{"compound": "Si", "system": "Ti at an interstitial site, charge +2, spin 1, about C3v symmetry, nucleus: Si with 4 Si at 2.35 to 2.36 Å, 4.51 Å from the atom with the most spin, mean of 6 alike", "method": "DD-PBE0 on HSE06 geometries", "Voronoi atomic spin population ρ [electrons]": 0.005}